Computed values

Formula & Symmetry & Method & Density of states at the Fermi level [per eV per atom] \\
\hline
V₆SiC₄ & Cmcm & r²SCAN & 0.51 \\
Ce₂Zn₅Sn & Cmcm & r²SCAN & 0.59 \\
Ta₂RhPt & Cmmm & r²SCAN & 0.64 \\
PtCu₂Al₆ & Immm & r²SCAN & 0.31 \\
CePd2Ga3 & P6/mmm & r²SCAN & 0.53 \\
ZrAg₂ & I4/mmm & r²SCAN & 0.29 \\
Ti₇Pd & I4/mmm & r²SCAN & 0.73 \\
Ni3Sn2Se2 & R-3m & r²SCAN & 0.52 \\
Sc₂ZrN₂ & Immm & r²SCAN & 0.51 \\
RuRh₂Au & P4/mmm & r²SCAN & 0.87 \\
CaRu2Ga3 & P6/mmm & r²SCAN & 0.45 \\
Ca₂Au₇Sn & P4̄m2 & r²SCAN & 0.33 \\